Computed values

MnF3 (P6/m), start: HSE06 by spin-polarised G0W0@HSE06 → HSE06+G0W0 offset of the lowest empty d level above the conduction band minimum 0.00 eV
Zn2SiO4-III by hybrid DFT (HSE06) → theoretical Eg^dir 4.71 eV; vs observed: Zn2SiO4 (willemite, R-3): band gap 5.4 eV